DFT-r2SCAN gives Ga replacing In in Fe$_7$InN$_2$ in Fm-3m (sublattice concentration 1/4) a DOS near E$_F$ (about ±0.4 eV) of 0.677 states/eV per atom, a spin polarization near the Fermi level of -72.75 %, a total spin moment m$_s$ of the cell of 69.62 μB and a maximum site-projected spin moment of 3.171 μB.
r2SCAN+rVV10 gives V$_5$Mo$_3$(110) surface in P4/mmm (film thickness 6.4 Å) a surface energy σ of 3.1 J m⁻².
HISS predicts that PbSnPo$_2$(11-20) surface in R-3m (film thickness 9.2 Å) has a theoretical minimum direct band gap of 0.894 eV.
PET-OMat-S (machine-learned potential) gives Pb substituting for Au in NaAuTe in P63/mmc (1 in 8) a substitution energy of 0.6 eV.
DFT-r2SCAN gives S substituting for As in wurtzite GaAs in P63mc (1 in 24) an a of 4.004 Å, a cell length c of 6.575 Å, a ⟨d⟩ from the doped site to its 4 NNs of 2.484 Å and a ΔV$_{atom}$/V$_{atom}$ of 0.413 %.
r2SCAN+SOC gives Ga$_{13}$N$_2$ in R-3m a formation energy from the elements of 0.0 eV per atom.
optB86b-vdW predicts that LaSb(110) surface in P4/mmm (film thickness 11.7 Å) (remark: doubtful) has a DOS near E$_F$ (about ±0.2 eV) of 0.530 states/eV per atom.
DFT-PBEsol gives In replacing Ti (next to 10 Pd and 4 Ti) in Ti$_3$Pd$_5$ in P4/mmm (sublattice concentration 1/12) a substitution energy of 0.7 eV.